Crystal & Symmetry & Theory & Lowest zone-centre optic mode frequency (negative when imaginary) [cm⁻¹] \\
\hline
α-Si3N4 & P31c & DFT-PBEsol & 190.9 \\